## Al3Ti in I4/mmm, Cu on Al's site, the 2b Al site, D022 structure
PBEsol results
remark: not checked against measurements
formation energy relative to that of Cu's most stable site (extreme Al-rich limit, where a native defect costs no energy): 1.35 eV
formation energy relative to that of Cu's most stable site (extreme Ti-rich limit, where a native defect costs no energy): 0.39 eV
formation energy relative to that of Cu's most stable site (chemical potentials midway between their two extremes): 0.39 eV

## Al3Ni2 in P-3m1, copper interstitial (Cu_i)
r2SCAN results
remark: not checked against measurements
formation energy relative to that of Cu's most stable site (extreme Ni-rich limit, where a native defect costs no energy): 0.00 eV
formation energy relative to that of Cu's most stable site (extreme Al-rich limit, where a native defect costs no energy): 0.85 eV
formation energy relative to that of Cu's most stable site (chemical potentials midway between their two extremes): 0.36 eV

## nickel disilicide (NiSi2) in Fm-3m, copper interstitial (Cu_i)
r2SCAN results
remark: not checked against measurements; the real crystal may never be dilute in its defects
formation energy relative to that of Cu's most stable site (extreme Ni-rich limit, where a native defect costs no energy): 3.12 eV
formation energy relative to that of Cu's most stable site (extreme Si-rich limit, where a native defect costs no energy): 2.92 eV
formation energy relative to that of Cu's most stable site (chemical potentials midway between their two extremes): 2.74 eV